First-principles data

Compound; Case; Theory; Remark; (-1/-2) charge transition level above the VBM of Si₀.₇₅Ge₀.₂₅ [eV]
germanium vacancy (V_Ge) near the interface of SiO₂ with (110)-oriented Si₀.₇₅Ge₀.₂₅ biaxially strained to match silicon; 2.9 Å into Si₀.₇₅Ge₀.₂₅ from interface 1, local environment 1 Ge + 3 Si; HISS; "one site in one model; the same calculation in HSE06 missed its lab check"; 1.12